| Compound | Space group | Method | ΔH_f [eV atom⁻¹] | lab value |
|---|---|---|---|---|
| PbIBr | Pnma | r²SCAN+rVV10 | -0.89 | - |
| Ni2Te3 | P63/mmc | r²SCAN | -0.20 | - |
| monoclinic V5F12 | #12 | r²SCAN+U | -3.07 | - |
| monoclinic CsFeZnP2 | #14 | r²SCAN+rVV10 | -0.49 | - |
| Sm3TiSb5 | P63/mcm | r²SCAN+rVV10 | -1.07 | - |
| Rb3ScV2O8 | P-3m1 | r²SCAN+rVV10 | -2.81 | - |
| tetragonal KAuSe2 | #127 | r²SCAN+rVV10 | -0.68 | - |
| (C2H6O)(Cl2) | C2/c | r²SCAN+D4 | -0.30 | - |
| monoclinic MnOs2O6 | #12 | r²SCAN+U | -1.41 | - |
| monoclinic Ag3MnV2O8 | #12 | r²SCAN+U | -1.64 | - |
| Mg6CdV2O12 | I41/amd | r²SCAN+U | -2.64 | - |
| hexagonal ordered NiTe0.5Se0.5 | #187 | r²SCAN | -0.21 | - |
| HfZrO4 | Pm | r²SCAN | -3.73 | - |
| Rb2MnBr4 | I4/mmm | r²SCAN | -1.69 | - |
| hexagonal BaPd3H6 | #191 | r²SCAN | -0.28 | - |
| fluorite CdF2 | #225 | r²SCAN | -2.50 | formation enthalpy -700.4 kJ/mol (C1 (fluorite), 298.15 K) |